Computed values

Compound & Symmetry & Case & Functional & Result \\
\hline
vulcanite CuTe & Pmmn & - & LDA & density of electronic states g(E) within roughly 0.2 eV on either side of the Fermi level 0.352 states/eV per atom; average v$_F$ 7.346 10⁵ m/s \\
Au1 Cu1 Sn2 & Pmma & +3% [010] uniaxial strain, lateral dimensions fixed & PBE+rVV10L & density of electronic states g(E) within roughly 0.2 eV on either side of the Fermi level 0.376 states/eV per atom \\
Ga1 Ti2 & P6$_3$/mmc & +2% [11$\bar{2}$0] uniaxial strain, lateral dimensions fixed & PW91 & density of electronic states g(E) within roughly 0.2 eV on either side of the Fermi level 1.243 states/eV per atom \\
C15 NbCo$_2$ & Fd$\bar{3}$m & - & PBE & density of electronic states g(E) within roughly 0.2 eV on either side of the Fermi level 1.647 states/eV per atom \\